{"compound": "AcNaTe2 (331) surface", "space_group": "Fm-3m", "method": "r2SCAN+rVV10", "surface energy γ [J/m2]": 0.5}
{"compound": "delafossite CuAlO2", "space_group": "R-3m", "method": "TASK", "excess of the minimum direct energy gap over Eg (DFT, TASK functional) [eV]": 0.61}